When the gas-phase oxygen transfer Ir(acac)(CO)2 + N2O → IrO(acac)(CO)2 + N2 (acac: acetylacetonate) is calculated with PBE0-D3(BJ)//ωB97X-D3(BJ) (remark: the same calculation in ωB97M-V missed its lab check on transition metals' reaction enthalpies), the reaction enthalpy at 298 K is 57.0 kJ/mol.
We ran ωB97M(2)//PBE0-D3(BJ) on the gas-phase reaction Co(CH2CHCH2)(CO)3 → Co(CO)3 + CH2CHCH2 (remark: not checked against measurements; far from the other functionals) and found that its reaction enthalpy at 298 K is 382.3 kJ/mol.
When the gas-phase reaction SiBr3Cl → SiBr3 + Cl is calculated with CCSD(T)//PBE0-D3(BJ) (remark: not checked against measurements), the reaction enthalpy at 298 K is 435.5 kJ/mol.
We ran ωB97M-V//ωB97X-D3(BJ) on the gas-phase reaction Si(CH3)2(N(CH3)2)2 + Si(O)(OSiH3)3 → Si(CH3)2(N(CH3)2)(N(CH2)(CH3)) + Si(OH)(OSiH3)3 (second reactant: a molecular model of a non-bridging oxygen, which is an Si-O radical; surface modeled: silica) (remark: not checked against measurements) and found that its reaction enthalpy at 298 K is -130.3 kJ/mol, its Gibbs energy of reaction at 100 °C and 1 bar is -132.0 kJ/mol, its Gibbs energy of reaction at 200 °C and 1 bar is -133.3 kJ/mol, its Gibbs energy of reaction at 300 °C and 1 bar is -134.9 kJ/mol and its Gibbs energy of reaction at 400 °C and 1 bar is -136.7 kJ/mol.
We ran PW6B95-D3(BJ)//ωB97X-D3(BJ) on Al(CH3)2Cl + HCOOH → Al(HCOO)(CH3)Cl + CH4 (gas-phase protonolysis) and found that its reaction enthalpy at 298 K is -205.5 kJ/mol.
When the gas-phase reaction SiH3CH2CHCH2 → SiH3CHCHCH2 + H is calculated with PBE0-D3(BJ) (remark: not checked against measurements), the reaction enthalpy at 298 K is 339.7 kJ/mol and the reaction entropy at 298 K and 1 bar is 112 J/(mol K).
We ran PBE0-D3(BJ) on the gas-phase reaction ScEt3 + NH3 → ScEt2(NH2) + C2H6 (remark: not checked against measurements) and found that its reaction enthalpy at 298 K is -121.3 kJ/mol and its reaction entropy at 298 K and 1 bar is -5 J/(mol K).
When the gas-phase reaction PbH4 → PbH2 + H2 is calculated with CCSD(T)//PBE0-D3(BJ) (remark: not checked against measurements), the reaction enthalpy at 298 K is -22.1 kJ/mol.